{"formula": "Ge1 Pt2 Si2(100)", "sg": "No. 11", "case": "11.9 Å thin film", "xc": "PET-MAD-S 1.6 (machine-learned potential)", "surface energy σ [J m-2]": 1.06}
{"formula": "Al3 Ir1(001)", "sg": "No. 63", "case": "16.9 Å thin film", "xc": "MS-B86bl", "remark": "doubtful: it includes the strain energy of another functional's geometry", "surface energy σ [J m-2]": 1.92}
{"formula": "ordered Na0.5Li0.5BeP(11-20)", "sg": "No. 164", "case": "5.5 Å thin film", "xc": "HSEsol", "remark": "doubtful: it includes the strain energy of another functional's geometry", "surface energy σ [J m-2]": 1.00}
{"formula": "P2 Sc1 Zr1(110)", "sg": "No. 123", "case": "10.5 Å thin film", "xc": "LDA+SOC", "remark": "doubtful: it includes the strain energy of another functional's geometry", "surface energy σ [J m-2]": 0.98}
{"formula": "La2 O6 Pt1 Zn1(11-20)", "sg": "No. 148", "case": "11.4 Å thin film", "xc": "HSE06", "surface energy σ [J m-2]": 1.24}
{"formula": "In4GaAs4Sb", "sg": "Imm2", "case": "(010) surface, 8.6 Å film", "xc": "PBEsol", "surface energy σ [J m-2]": 0.50}
{"formula": "Hf1 Mo1 O4(100)", "sg": "No. 65", "case": "13.4 Å thin film", "xc": "PET-OMat-S (machine-learned potential)", "surface energy σ [J m-2]": 1.12}
{"formula": "Al2 Ni1 Sr1(11-20)", "sg": "No. 166", "case": "10.4 Å thin film", "xc": "PBEsol", "surface energy σ [J m-2]": 1.20}
{"formula": "Al3 Cu3 Pt4(11-20)", "sg": "No. 156", "case": "8.3 Å thin film", "xc": "PBEsol", "surface energy σ [J m-2]": 1.53}
{"formula": "Ru2CuAl3", "sg": "Cmmm", "case": "(010) surface, 18.7 Å film", "xc": "PBEsol", "surface energy σ [J m-2]": 2.23}
{"formula": "Ru1 Ta1 Ti4(010)", "sg": "No. 12", "case": "4.5 Å thin film", "xc": "MACE-MPA-0 (machine-learned potential)", "surface energy σ [J m-2]": 1.84}
{"formula": "HfAu2Al", "sg": "P63/mmc", "case": "(10-10) surface, 7.6 Å film", "xc": "MACE-MPA-0 (machine-learned potential)", "surface energy σ [J m-2]": 1.58}
{"formula": "ordered Hf0.6Ti0.4C(010)", "sg": "No. 71", "case": "9.0 Å thin film", "xc": "MACE-MPA-0 (machine-learned potential)", "surface energy σ [J m-2]": 2.02}
{"formula": "ordered Rb0.5K0.5Cl(110)", "sg": "No. 225", "case": "5.4 Å thin film", "xc": "PBEsol", "surface energy σ [J m-2]": 0.19}
{"formula": "Al4 Co1 Cu2(001)", "sg": "No. 12", "case": "8.0 Å thin film", "xc": "EAM (force field)", "surface energy σ [J m-2]": 1.44}
{"formula": "Ni7GaAs2", "sg": "I4/mmm", "case": "(100) surface, 3.6 Å film", "xc": "PET-OMat-S (machine-learned potential)", "remark": "doubtful: the cells may differ in a second way, such as a distortion that only some of them made, so their differences needn't come from the stated change", "surface energy σ [J m-2]": 1.54}